Simulation summary

Compound	Space group	System	Theory	Mean NN distance [Å]	V-site bond length averaged over the 14 nearest neighbours [Å]
V3Ir	Pm-3n	in the Ti3Ir lattice	DFT-PBEsol	2.550	2.879